## zinc selenide in P63/mmc
DFT (LDA) results
remark: doubtful
density of states within about 0.2 eV of the Fermi level: 0.117 states/eV per atom